A neutral Pb atom on Si's site in H-covered Si(111) (A = 1.15 nm² per surface cell) was studied in rev-vdW-DF2//r²SCAN+rVV10 (remark: r2SCAN+rVV10 missed its lab check), where its E_seg, L8 → L1 (negative if favorable) equals 0.14 eV, its energy of segregation from the 8th to the 2nd atomic layer (negative when favoured) equals -0.08 eV, its energy of segregation from the 8th to the 3rd atomic layer (negative when favoured) equals -0.14 eV and its segregation energy from the eighth atomic layer to the fourth atomic layer (negative if favourable) equals -0.03 eV. Within rev-vdW-DF2//r²SCAN+rVV10, a neutral Si atom on C's site in H-covered diamond(111) (0.88 nm² cell) (remark: r2SCAN+rVV10 missed its lab check) is found to have an E_seg, L8 → L1 (negative if favorable) of -1.65 eV, an energy of segregation from the 8th to the 2nd atomic layer (negative when favoured) of -1.26 eV, an energy of segregation from the 8th to the 3rd atomic layer (negative when favoured) of -0.46 eV and a segregation energy from the eighth atomic layer to the fourth atomic layer (negative if favourable) of -0.09 eV.